Simulation summary

non-crystalline In–Ga–Zn oxide with [In]:[Ga]:[Zn] = 3:2:1, In atom (bonded to 5 O and 1 H; to 6 O without the defect; 2.36 Å from the defect) at an O vacancy holding one H (charge +1; as H on metal; the missing O was bonded to 3 In; nearest metals In at 2.0 Å, In at 2.5 Å, In at 3.2 Å, In at 3.3 Å and Ga at 3.5 Å); HSE06 on r²SCAN geometries (remark: such values missed their lab check, which had only other elements; a learned potential made the glass); C_Q(¹¹⁵In): 237 MHz
amorphous InZnO_x (In/Zn = 1/1), In atom (neighbours O at 2.05, 2.11, 2.12, 2.22 and 2.41 Å; nearest metal Zn at 3.01 Å; 2.38 Å from the defect) at interstitial H (charge +1; as a hydroxyl; nearest metals In at 2.4 Å, Zn at 2.4 Å, In at 2.7 Å, Zn at 2.7 Å and In at 2.7 Å); HSE06 on r²SCAN geometries (remark: such values missed their lab check, which had only other elements; a learned potential made the glass); C_Q(¹¹⁵In): -282 MHz; electric-field-gradient (EFG) asymmetry η: 0.74
amorphous In-Ga-Zn oxide (In:Ga:Zn = 3:1:1), In atom (bonded to 5 O; to 6 O without the defect; 2.56 Å from the defect) at an O vacancy with one H 2.7 Å away (charge -1; as H on metal; the missing O was bonded to 4 In; the metals nearest to the vacant site are In at 1.9 Å, In at 2.3 Å, In at 2.6 Å, In at 2.7 Å and In at 2.8 Å); DFT-r2SCAN (remark: such values missed their lab check, which had only other elements; a learned potential made the glass; it may ionize in a larger cell; metals trap two of the electrons, and in HSE06 such forms are almost never as stable as charge +1); C_Q(¹¹⁵In): -273 MHz; electric-field-gradient (EFG) asymmetry η: 0.64
amorphous InGaO_x (In/Ga = 1/2), In atom (bonded to 5 O; 3.66 Å from the defect) at an O vacancy holding one H (charge -1; as H on metal; the missing O was bonded to 2 Ga; nearest metals Ga at 1.4 Å, Ga at 1.7 Å, Ga at 2.6 Å, In at 2.9 Å and In at 3.5 Å); HSE06 on r²SCAN geometries (remark: such values missed their lab check, which had only other elements; a learned potential made the glass; metals trap two of the electrons, and in HSE06 such forms are almost never as stable as charge +1); C_Q(¹¹⁵In): -209 MHz
non-crystalline In–Ga–Zn oxide with [In]:[Ga]:[Zn] = 4:1:1, In atom (neighbours O at 2.10, 2.13, 2.14 and 2.15 Å; H at 1.85 Å; nearest metal In at 3.15 Å; 1.85 Å from the defect) at an O vacancy with one H 2.5 Å away (charge -1; as H on metal; the missing O was bonded to 4 In; the metals nearest to the vacant site are In at 1.9 Å, In at 2.0 Å, In at 2.0 Å, In at 2.4 Å and In at 3.7 Å); HSE06 on r²SCAN geometries (remark: such values missed their lab check, which had only other elements; a learned potential made the glass; the structure isn't a minimum in HSE06; it may ionize in a larger cell; metals trap two of the electrons, and in HSE06 such forms are almost never as stable as charge +1; includes a lasting rearrangement of the glass; the sign means little, as η is near 1); C_Q(¹¹⁵In): 245 MHz; electric-field-gradient (EFG) asymmetry η: 0.94
non-crystalline In–Ga–Zn oxide with [In]:[Ga]:[Zn] = 2:1:2, In atom (bonded to 6 O at 2.10 to 2.27 Å), pristine, quenched model 5; HSE06 on r²SCAN geometries (remark: such values missed their lab check, which had only other elements; a learned potential made the glass); C_Q(¹¹⁵In): 186 MHz
amorphous InGaO_x (In/Ga = 1/1), In atom (bonded to 6 O at 2.07 to 2.53 Å), pristine, quenched model 7; HSE06 on r²SCAN geometries (remark: such values missed their lab check, which had only other elements; a learned potential made the glass); C_Q(¹¹⁵In): 298 MHz
amorphous InGaO_x (In/Ga = 3/1), In atom (bonded to 6 O; to 7 O without the defect; 2.58 Å from the defect) at interstitial H (charge +1; as a hydroxyl; nearest metals Ga at 2.5 Å, In at 2.5 Å, In at 2.6 Å, In at 2.6 Å and In at 3.1 Å); HSE06 on r²SCAN geometries (remark: such values missed their lab check, which had only other elements; a learned potential made the glass); C_Q(¹¹⁵In): 182 MHz
amorphous In-Ga-Zn oxide (In:Ga:Zn = 1:1:4), In atom (bonded to 5 O; 3.03 Å from the defect) at an O vacancy (charge +2; the missing O was bonded to 1 In and 2 Zn; nearest metals Zn at 1.9 Å, Zn at 2.2 Å, Zn at 2.6 Å, In at 3.0 Å and In at 3.4 Å); DFT-r2SCAN (remark: such values missed their lab check, which had only other elements; a learned potential made the glass); C_Q(¹¹⁵In): 205 MHz; electric-field-gradient (EFG) asymmetry η: 0.57
amorphous InGaO_x (In/Ga = 1/5), In atom (bonded to 5 O and 1 H; to 6 O without the defect; 1.97 Å from the defect) at an O vacancy holding one H (charge +1; as H on metal; the missing O was bonded to 1 In and 2 Ga; nearest metals Ga at 1.7 Å, In at 2.1 Å, Ga at 2.3 Å, Ga at 3.2 Å and Ga at 3.4 Å); DFT-r2SCAN (remark: such values missed their lab check, which had only other elements; a learned potential made the glass); C_Q(¹¹⁵In): 345 MHz; electric-field-gradient (EFG) asymmetry η: 0.32
amorphous InZnO_x (In/Zn = 2/1), In atom (bonded to 5 O; 3.84 Å from the defect) at an O vacancy holding one H (charge -1; as H on metal; the missing O was bonded to 3 In; nearest metals In at 1.8 Å, In at 2.0 Å, In at 3.0 Å, In at 3.5 Å and Zn at 3.5 Å); DFT-r2SCAN (remark: such values missed their lab check, which had only other elements; a learned potential made the glass; it may ionize in a larger cell; metals trap two of the electrons, and in HSE06 such forms are almost never as stable as charge +1; includes a lasting rearrangement of the glass); C_Q(¹¹⁵In): 83 MHz; electric-field-gradient (EFG) asymmetry η: 0.86
amorphous InGaO_x (In/Ga = 2/1), In atom (bonded to 5 O; to 6 O without the defect; 2.38 Å from the defect) at an O vacancy holding one H (charge -1; as H on metal; the missing O was bonded to 2 In and 1 Ga; nearest metals Ga at 1.8 Å, In at 2.0 Å, In at 2.4 Å, In at 3.4 Å and In at 3.5 Å); HSE06 on r²SCAN geometries (remark: such values missed their lab check, which had only other elements; a learned potential made the glass; it may ionize in a larger cell; metals trap two of the electrons, and in HSE06 such forms are almost never as stable as charge +1; includes a lasting rearrangement of the glass); C_Q(¹¹⁵In): 360 MHz
amorphous InZnO_x (In/Zn = 5/1), In atom (bonded to 5 O at 2.10 to 2.23 Å), pristine, quenched model 3; HSE06 on r²SCAN geometries (remark: such values missed their lab check, which had only other elements; a learned potential made the glass); C_Q(¹¹⁵In): 147 MHz
amorphous In-Ga-Zn oxide (In:Ga:Zn = 10:1:1), In atom (bonded to 5 O; 3.25 Å from the defect) at interstitial H (charge +1; as a hydroxyl; nearest metals In at 2.5 Å, In at 2.6 Å, In at 2.6 Å, In at 2.7 Å and In at 3.2 Å); DFT-r2SCAN (remark: such values missed their lab check, which had only other elements; a learned potential made the glass); C_Q(¹¹⁵In): 251 MHz; electric-field-gradient (EFG) asymmetry η: 0.80
low-density amorphous InGaZnO4 (5.53 g/cm³), In atom (neighbours O at 2.08, 2.13 and 2.26 Å; H at 1.69 Å; nearest metal Ga at 3.37 Å; 1.69 Å from the defect) at an O vacancy with one H 2.7 Å away (charge -1; as H on metal; the missing O was bonded to 2 In and 1 Zn; the metals nearest to the vacant site are Zn at 1.7 Å, In at 1.7 Å, In at 2.3 Å, Zn at 3.2 Å and In at 3.3 Å); HSE06 on r²SCAN geometries (remark: such values missed their lab check, which had only other elements; a learned potential made the glass; metals trap two of the electrons, and in HSE06 such forms are almost never as stable as charge +1); C_Q(¹¹⁵In): -623 MHz; electric-field-gradient (EFG) asymmetry η: 0.54
non-crystalline In–Ga–Zn oxide with [In]:[Ga]:[Zn] = 1:2:1, In atom (bonded to 6 O at 2.09 to 2.36 Å), pristine, quenched model 5; DFT-r2SCAN (remark: such values missed their lab check, which had only other elements; a learned potential made the glass); C_Q(¹¹⁵In): 238 MHz; electric-field-gradient (EFG) asymmetry η: 0.46
non-crystalline In–Ga–Zn oxide with [In]:[Ga]:[Zn] = 5:1:3, In atom (bonded to 5 O; 3.99 Å from the defect) at interstitial H (charge -1; as H on metal; nearest metals In at 2.0 Å, In at 2.0 Å, Zn at 2.6 Å, Zn at 3.0 Å and Ga at 3.2 Å); DFT-r2SCAN (remark: such values missed their lab check, which had only other elements; a learned potential made the glass; usually not the lowest form at this charge; the sign means little, as η is near 1); C_Q(¹¹⁵In): 109 MHz; electric-field-gradient (EFG) asymmetry η: 0.97
amorphous InZnO_x (In/Zn = 1/5), In atom (bonded to 4 O and 2 H; to 5 O without the defect; 1.83 Å from the defect) at an O vacancy holding two H (charge 0; as two H on metals; the missing O was bonded to 2 In and 2 Zn; nearest metals Zn at 2.1 Å, Zn at 2.1 Å, In at 2.2 Å, In at 2.8 Å and Zn at 3.2 Å); HSE06 on r²SCAN geometries (remark: such values missed their lab check, which had only other elements; a learned potential made the glass); C_Q(¹¹⁵In): 320 MHz
non-crystalline In–Ga–Zn oxide with [In]:[Ga]:[Zn] = 2:1:1, In atom (bonded to 7 O; 2.98 Å from the defect) at an O vacancy holding one H (charge -1; as H on metal; the missing O was bonded to 3 In and 1 Zn; nearest metals In at 1.8 Å, In at 2.1 Å, Zn at 2.2 Å, In at 2.3 Å and Ga at 3.2 Å); HSE06 on r²SCAN geometries (remark: such values missed their lab check, which had only other elements; a learned potential made the glass; it may ionize in a larger cell; metals trap two of the electrons, and in HSE06 such forms are almost never as stable as charge +1; the sign means little, as η is near 1); C_Q(¹¹⁵In): -252 MHz
non-crystalline In–Ga–Zn oxide with [In]:[Ga]:[Zn] = 1:3:2, In atom (bonded to 4 O and 1 H; to 6 O without the defect; 1.91 Å from the defect) at interstitial H (charge -1; as H on metal; nearest metals Ga at 1.8 Å, In at 1.9 Å, Ga at 3.1 Å, Ga at 3.3 Å and Ga at 3.3 Å); HSE06 on r²SCAN geometries (remark: such values missed their lab check, which had only other elements; a learned potential made the glass; usually not the lowest form at this charge; includes a lasting rearrangement of the glass); C_Q(¹¹⁵In): -293 MHz
amorphous In-Ga-Zn oxide (In:Ga:Zn = 3:1:2), In atom (bonded to 6 O; 3.90 Å from the defect) at an O vacancy holding one H (charge +1; as H on metal; the missing O was bonded to 3 In and 1 Ga; nearest metals Ga at 1.9 Å, In at 2.2 Å, In at 2.3 Å, In at 2.7 Å and Zn at 3.0 Å); DFT-r2SCAN (remark: such values missed their lab check, which had only other elements; a learned potential made the glass); C_Q(¹¹⁵In): -309 MHz; electric-field-gradient (EFG) asymmetry η: 0.50
non-crystalline In–Ga–Zn oxide with [In]:[Ga]:[Zn] = 2:3:1, In atom (bonded to 5 O at 2.08 to 2.25 Å), pristine, quenched model 5; DFT-r2SCAN (remark: such values missed their lab check, which had only other elements; a learned potential made the glass); C_Q(¹¹⁵In): -258 MHz; electric-field-gradient (EFG) asymmetry η: 0.65
amorphous In-Ga-Zn oxide (In:Ga:Zn = 1:4:1), In atom (bonded to 5 O at 1.99 to 2.55 Å), defect-free, quenched sample 3; HSE06 on r²SCAN geometries (remark: such values missed their lab check, which had only other elements; a learned potential made the glass); C_Q(¹¹⁵In): -369 MHz
amorphous In2O3, In atom (neighbours O at 2.05, 2.06, 2.07 and 2.11 Å; nearest metal In at 3.32 Å; 2.23 Å from the defect) at an O vacancy (charge +2; the missing O was bonded to 3 In; nearest metals In at 2.1 Å, In at 2.2 Å, In at 2.5 Å, In at 3.4 Å and In at 3.8 Å); LAK on r²SCAN geometries (remark: such values missed their lab check, which had only other elements; a learned potential made the glass); C_Q(¹¹⁵In): 315 MHz; electric-field-gradient (EFG) asymmetry η: 0.37